Simulation summary

- Sn2GeSi (space group P3m1): DFT-PBE single-crystal elastic constant C33 103.5 GPa, single-crystal elastic constant C44 24.77 GPa, ν_H 0.253, Vickers hardness (empirical model) 4.109 GPa
- WMo2CrN4 (space group P-3m1): DFT (LDA) single-crystal elastic constant C33 849.9 GPa, single-crystal elastic constant C44 244.2 GPa, ν_H 0.252, v_L (polycrystal) 8.210 km s⁻¹, isotropic aggregate V_S 4.727 km s⁻¹, Debye temperature derived from elastic moduli 743.4 K